* CH₂C(CH₂)NC on δ-Ni₂Si(100) in the b < a < c setting, Ni-terminated, precovered with Si (7.6 nm⁻²), 1.05 nm² cell: rev-vdW-DF2 shortest C–Si bond length between adsorbate and surface 1.86 Å, shortest C–Ni bond length between adsorbate and surface 1.89 Å, d_max(C-N) within the adsorbate 1.34 Å, largest C-C bond length inside the adsorbate 1.47 Å, d_max(C-H) within the adsorbate 1.10 Å
* gas-phase ion-pair formation e⁻ + CoCp(thf) → Co(thf)⁺ + Cp⁻ + e⁻, thf: tetrahydrofuran: PBE0-D3(BJ)//ωB97X-D3(BJ) (remark: not checked against measurements) thermodynamic threshold energy at 0 K 7.37 eV
* NO adsorbed on Ru(0001) precovered with 1.9 chd per nm², 1.59 nm² cell, chd: 1,3-cyclohexadiene: r2SCAN+rVV10//rev-vdW-DF2 (remark: the same calculation in rev-vdW-DF2 missed its lab check on clean surfaces) E_ads (negative if bound) -3.10 eV
* aqueous conversion of [La(C6H5O7)(OH)(H2O)5]⁻ (square antiprismatic, singlet, ligand bound by 2 carboxyl O, protonated at alcohol O) to [La(C6H5O7)(OH)(H2O)4]⁻ (dodecahedral, singlet, ligand bound by 1 alcohol OH and 2 carboxyl O, protonated at coordinated alcohol O), balanced by liquid water; ligand, in any protonation state: citrate: r2SCAN-D4/SMD//B3LYP-D4 with no outer waters (remark: not checked against measurements) standard Gibbs free energy change at 25 °C -5.4 kJ/mol